Computed values

Task: estimate the RPBE result for C at the asymmetric 82° grain boundary (-1 3 -2)/(-1 0 1) in C54 TiSi2 (lowest arrangement found, 4.97 solute atoms per nm², with a the shortest axis and c the longest) (remark: not checked against measurements).
Answer: mean energy of segregation per solute atom from its most stable position in bulk TiSi2 (negative if exothermic) -1.30 eV